{"compound": "Cd1 F1 H3 Hg1", "space_group": "Amm2, orthorhombic", "method": "DFT (LDA)", "remark": "doubtful: it includes the strain energy of another functional's geometry", "formation enthalpy [eV atom⁻¹]": -0.3}
{"compound": "orthorhombic MgSiN2", "space_group": "Pna21", "method": "DFT (r2SCAN)", "electron band mass [m_0]": 0.36}
{"compound": "NbVO5 (niobium vanadium oxide)", "space_group": "Cm, monoclinic", "system": "at a pressure of 8 GPa", "method": "DFT-PBEsol", "volume [Å³/atom]": 12}
{"compound": "Hf2 S1 Se3", "space_group": "P-3m1, trigonal", "system": "-2% (0001) biaxial strain", "method": "CHGNet 0.3.0+D3(BJ) (machine-learned potential)", "volume [Å³/atom]": 23}
{"compound": "Bi3 Sb1 Te6", "system": "sheet, uniaxial ε = -2.4% along the shortest lattice translation", "method": "revPBE+D3(BJ)", "electron affinity [eV]": 4.1}
{"compound": "intermetallic K3In3Bi2", "space_group": "P-6m2, hexagonal", "method": "PBE+D3(BJ)", "calculated bandgap energy [eV]": 0.0}
{"compound": "intermetallic Ru2Ni2Cu3Al7", "space_group": "P4mm, tetragonal", "method": "PET-OMat-S (machine-learned potential)", "volume [Å³/atom]": 13}
{"compound": "BaSi2 (barium silicide)", "space_group": "Pnma, orthorhombic", "method": "PET-MAD-S 1.6 (machine-learned potential)", "formation enthalpy [eV atom⁻¹]": -0.5, "experiment": "formation enthalpy = -36.6 kcal/mol (298 K)"}